Computed values

Ag2 Sc1 Zn1 (space group Fm-3m) | r2SCAN+D3(BJ)-ATM+SOC | formation energy per atom -0.2 eV/atom
As1 La1 N1 Ru1 (space group P4/nmm) | PET-OMat-S (machine-learned potential) | average volume per atom 18 Å3/atom
K2 Li2 O4 Pt1 (space group C2/m), +0.5% uniaxial strain along [001] | HSE | longest O–X distance (X = first-shell neighbor) 2.066 Å | ⟨ε⊥⟩ -0.128 %
Ga3P2As (space group P3m1), +3% biaxial strain in the (0001) plane | r2SCAN-L | average volume per atom 22 Å3/atom
F1 Li1 (space group Fm-3m) | HSEsol | theoretical VBM–CBM gap 11.4 eV; vs experiment: band gap 13.6 eV (direct)
Ba2 Cs1 F5 (space group I4/mmm) | r²SCAN | lowest q = 0 optical phonon frequency ν_opt (minus sign if imaginary) -68.56 cm-1 | relative permittivity εr (electronic contribution, averaged over directions) 2.305 | directionally averaged long-wavelength refractive index 1.518 | optical anisotropy Δn (ne − no) -0.019
Cd1 Cl6 Sn1 (space group R-3) | LDA | formation energy per atom -1.1 eV/atom
Ni5 Pt1 (space group P-6m2), -0.75% biaxial strain in the (0001) plane | LDA | average volume per atom 11 Å3/atom
In3GaNAs3 (space group Cm) | PET-OMAD-S (machine-learned potential) | maximum phonon frequency at Γ (simulation cell) 488.0 cm-1
half-Heusler HfRhAs | MS2 | average volume per atom 18 Å3/atom
Ge9 Pb1 Si2 (space group P3m1) | r²SCAN | lowest q = 0 optical phonon frequency ν_opt (minus sign if imaginary) 28.43 cm-1
M-fergusonite LuNbO4, +1% biaxial strain in the (001) plane | GGA-PBEsol (remark: without LO-TO splitting) | highest Γ-point phonon frequency 793 cm-1